DFT results

[r2SCAN+rVV10] initially bare InP(110), after adsorbing 6.1 HBr per nm², 1.47 nm² cell (remark: a rebuilt layer, which a real surface needn't reach; from a provisional projection): mean ICOHP in the unmodified structure for the back bonds to P that remain intact when surface In binds 3 added Br and is lifted = -5.07 eV, mean ICOHP per surviving In–P back bond on the modified surface (lifted surface In bonded to 3 of the added Br atoms) = -4.00 eV